## clean InN(0001)-(2×2) surface with In adatoms, neutral Zn atom on In's site, surface supercell of 1.30 nm²
r2SCAN+rVV10 results
remark: includes a rearrangement of the surface; the polar slab has an unscreened field; the reference's carrier lies at the surface, so it depends on that one's depth
Bader charge of the Zn atom (in the top atomic layer (a site that bears an adatom)): 1.05 e